{"formula": "orthorhombic Sr3Hg2Sn2", "sg": "#71", "xc": "r2SCAN", "DOS near E_F (about ±0.2 eV) [states/eV per atom]": 0.411}
{"formula": "tetragonal IrAl8", "sg": "#139", "case": "ε_biax = -2.25% in the (110) plane, all other strains zero", "xc": "r2SCAN", "DOS near E_F (about ±0.2 eV) [states/eV per atom]": 0.402, "total energy per atom referenced to zero strain [meV per atom]": 14.38, "mean in-plane stress (negative in compression) [GPa]": -7.223}
{"formula": "trigonal WNb2S4Se2", "sg": "#156", "case": "ε_biax = +3% in the (0001) plane", "xc": "r²SCAN+D3(BJ)", "DOS near E_F (about ±0.2 eV) [states/eV per atom]": 0.682, "total energy per atom referenced to zero strain [meV per atom]": 25.34, "mean in-plane stress (negative in compression) [GPa]": 6.463}
{"formula": "rhombohedral YPt2NiGa4", "sg": "#166", "xc": "WC", "DOS near E_F (about ±0.2 eV) [states/eV per atom]": 0.426}